DFT results

Formula	Symmetry	System	Functional	Remark	Substitution energy [eV]
LaYAg2	Fm-3m	Li_Ag center, 1/16 substitution	r2SCAN+D3(BJ)-ATM	-	0.64
WMo3Se6Te2	Cm	P substituting for Se (site 1 of 3), 1 in 12	SevenNet-l3i5 (machine-learned potential)	doubtful: it includes the strain energy of another functional's geometry	0.50
Y2Pd3AgAl4	C222	Au_Pd center (4-fold site), 1/9 substitution	optB88-vdW	doubtful: it includes the strain energy of another functional's geometry	0.27
LaIrPdSb2	Cmme	P substituting for Sb (4-fold site), 1 in 12	PBEsol	-	-0.68
CaZnSbH	R3m	Sn substituting for Sb, 1 in 8	HSE06	doubtful: it includes the strain energy of another functional's geometry	1.35
Mo6PtNi	P4/mmm	Re_Mo center (next to 8 Mo and 4 Ni), 1/24 substitution	SG4	doubtful: it includes the strain energy of another functional's geometry	-0.40
La3SnO3	C2/m	In_Sn center, 1/4 substitution	PBEsol	doubtful	0.59
Ti2PdZn	F-43m	Sc_Ti center (next to 4 Pd and 4 Ti), 1/16 substitution	PET-OMat-S (machine-learned potential)	-	-0.07
Ca2Cu4GeAs3	C222	Pb_As center (4-fold site), 1/9 substitution	PBEsol	-	1.06
NiBiF5	C2/c	Sn_Bi center, 1/4 substitution	PBEsol	not the ground state	0.50
KInCl3	R3	Ga_In center (site 1 of 2), 1/8 substitution	HSE06	doubtful: it includes the strain energy of another functional's geometry	0.31
CsCuBi2S4	P21/m	Se_S center (next to 4 Bi), 1/16 substitution	PET-OMAD-S (machine-learned potential)	-	0.06
Sn2Ge2Si3	Cm	Pb_Si center (site 4 of 6), 1/18 substitution	PBEsol	doubtful: it relaxed to a cell whose proportions differ from the given one's by over 8%	0.48
AlB2-type vanadium diboride	-	Al_V center, 1/8 substitution	WC	doubtful: it includes the strain energy of another functional's geometry	2.60
Sr2HfPtO6	C2/m	In substituting for Hf, 1 in 4	SCAN+rVV10	doubtful: it includes the strain energy of another functional's geometry	7.88
Mg2CdZnS4	I-42m	Hg_Cd center, 1/5 substitution	PET-OMat-S (machine-learned potential)	-	1.05
Sn3GeSSe7	P3m1	Sb_Se center (site 7 of 7), 1/28 substitution	LDA	doubtful: it includes the strain energy of another functional's geometry	0.90
Rb2ZnP2Se6	P-1	Sb_Se center (site 5 of 6), 1/24 substitution	LDA	doubtful: it includes the strain energy of another functional's geometry	1.66
Lu4B3C4	P2/m	Se_C center (site 2 of 2), 1/16 substitution	r2SCAN-L	doubtful: it includes the strain energy of another functional's geometry	1.32
Hf7ZrN8	P-1	O substituting for N (site 3 of 4), 1 in 16	MACE-MPA-0 (machine-learned potential)	-	-1.19
Hf2Zn3Ga	Fmmm	In_Zn center (site 2 of 2), 1/18 substitution	vdW-DF3-opt1	doubtful: it includes the strain energy of another functional's geometry	0.59
Y4RuCu2Zn	R-3m	Fe_Cu center, 1/8 substitution	r²SCAN	-	1.47
TiSiC2	P3m1	Al_Si center, 1/9 substitution	LDA	doubtful: it includes the strain energy of another functional's geometry	1.09
Y2CoAl	P4/mmm	Ge_Al center, 1/8 substitution	MACE-MPA-0 (machine-learned potential)	-	-0.57